* Si2CN4 [Aea2], Pt on Si's site: r²SCAN distance from the Pt atom to its nearest neighbour, N (charge -4) 1.98 Å, displacement of the Pt atom from the lattice site (charge -4) 0.96 Å